First-principles data

Formula  Symmetry  Theory  Calculated band gap [eV]
potassium calcium iodide  Cmcm, orthorhombic  HSE06  4.62